formula & space group & case & functional & remark & result \\
\hline
La$_{2}$Pt$_{4}$InSi$_{3}$ & C222, No. 21 & Ge$_{Si}$ center (4-fold site), 1 in 9 & vdW-DF & doubtful: it includes the strain energy of another functional's geometry & ΔE$_{sub}$ -0.12 eV \\
Rb$_{2}$CaCl$_{2}$I$_{2}$ & I4/mmm, No. 139 & - & PET-MAD-S 1.6 (machine-learned potential) & - & volume per atom 38.4 A^3/atom \\
Ba$_{3}$Fe$_{2}$PbO$_{9}$ & P-3m1, No. 164 & neutral V$_{O}$ center (next to 2 Fe), 30-atom cell, from the pure elements & DFT (r2SCAN) & - & ΔE$_{f}$ 1.32 eV \\
Pd$_{2}$CuAl & I4/mmm, No. 139 & - & PET-MAD-S 1.6 (machine-learned potential) & - & elastic stiffness c44 90.52 GPa; Poisson's ratio (Voigt–Reuss–Hill average) 0.369; speed of sound (longitudinal, polycrystalline) 4.656 km/s; v$_{t}$ (polycrystal) 2.118 km/s; Debye temperature from elastic constants 298.0 K \\
Nb3AlC2N2 & P3m1 & neutral Nb vacancy (next to 4 C), 32-atom cell & hybrid DFT (HSE06) & - & D(E) averaged from about 0.4 eV below to about 0.4 eV above E$_{F}$ 0.300 states/eV per atom \\
Sc$_{2}$Rh$_{4}$TlAl & P4/mmm, No. 123 & - & HISS & - & D(E) averaged from about 0.4 eV below to about 0.4 eV above E$_{F}$ 0.169 states/eV per atom \\
TiVSn$_{2}$S$_{8}$ & P2/m, No. 10 & - & r2SCAN+D3(BJ) & - & D(E) averaged from about 0.4 eV below to about 0.4 eV above E$_{F}$ 0.275 states/eV per atom; spin polarization ratio near the Fermi energy 57.37 %; max. atomic spin moment m$_{s}$ 1.106 Bohr magnetons \\
ordered TaW$_{0.5}$Mo$_{0.5}$ & Fm-3m, No. 225 & - & hybrid DFT (HSE06) & - & D(E) averaged from about 0.4 eV below to about 0.4 eV above E$_{F}$ 0.650 states/eV per atom \\